{"compound": "SrGaAlTe₄", "space_group": "P4/nbm", "method": "r2SCAN meta-GGA", "mean electron effective mass [m_e]": 0.22}
{"compound": "Rb2NaInI2Cl2", "space_group": "P2/m", "method": "DFT (PBEsol)", "mean electron effective mass [m_e]": 0.61}
{"compound": "Mg₃BeP₂O", "space_group": "P4/mmm", "method": "r2SCAN meta-GGA", "remark": "doubtful: the gap is so narrow that the bands may be inverted", "mean electron effective mass [m_e]": 0.39}
{"compound": "Al₃As₂Sb", "space_group": "I4̄m2", "method": "WC", "remark": "doubtful", "mean electron effective mass [m_e]": 0.12}